First-principles data

Formula, Case, Method, Remark, Net s spin on the atom (in its PAW sphere) [electrons], Net p spin on the atom (in its PAW sphere) [electrons], Net d spin on the atom (in its PAW sphere) [electrons]
low-density non-crystalline InGaZnO4 (mass density 4.75 g/cm³), "In atom (neighbours O at 2.09, 2.13, 2.20, 2.25, 2.30 and 2.44 Å; nearest metal Zn at 2.88 Å; 3.87 Å from the defect) at an O vacancy (charge +1; the missing O was bonded to 1 In and 3 Zn; nearest metals In at 2.1 Å, Zn at 2.1 Å, Zn at 2.4 Å, Zn at 3.0 Å and Zn at 3.1 Å)", HSE06 on r2SCAN geometries, a learned potential made the glass; it may ionize in a larger cell; this form is never the stable one in HSE06, 0.005, -0.001, 0.000